{"compound": "EuAsO2Br", "space_group": "P2_1/m", "method": "DFT (r2SCAN)", "hole mass (along b) [m_e]": 29}